Computed values

At the MS1 level, GaLa3Si(010) surface (space group No. 11) (film thickness 9.7 Å) shows a work function Φ of 3.06 eV.
At the DFT-LDA level, the (100) surface of CoCu4Al5 (space group C2/m) (15.0 Å film) shows a work function Φ of 4.39 eV.
At the HSE06 hybrid DFT level, a (001) film of MgNiSc (around 8 Å in thickness, indices relative to the ordered structure's axes, outermost Mg exchanged for Zn) shows a work function Φ of 3.48 eV.
According to TASK, LaY4(10-11) surface (space group No. 166) (film thickness 9.2 Å) has a work function Φ of 2.68 eV.
At the DFT (PBEsol) level, a (010) film of Al4IrRh (around 7 Å in thickness, indices relative to the ordered structure's axes, outermost Al exchanged for Ni) shows a work function Φ of 4.92 eV.
According to HSEsol, a (110) film of CuInMgTi (about 11 Å thick, with gallium in place of the outermost indium) (remark: doubtful) has a work function Φ of 3.93 eV.
At the r2SCAN meta-GGA level, Sn3Te(110) surface (space group No. 123) (film thickness 9.2 Å) shows a work function Φ of 4.01 eV.
According to rMS-RPBEl, AgAl2Au2Ca(11-20) surface (space group No. 164) (film thickness 4.4 Å) has a work function Φ of 3.92 eV.
According to r2SCAN meta-GGA, AgAu4Cu3Sn4(010) surface (space group No. 12) (film thickness 19.6 Å) has a work function Φ of 4.66 eV.
At the r2SCAN meta-GGA level, MgRhZr(001) surface (space group No. 62) (film thickness 4.1 Å) shows a work function Φ of 2.83 eV.
At the DFT-LDA level, a (110) film of MgPdRhSc (ca. 11 Å thick) shows a work function Φ of 4.26 eV.
According to MS0, Al4Au3Ca2Si2(110) surface (space group No. 65) (film thickness 4.1 Å) (remark: doubtful) has a work function Φ of 3.97 eV.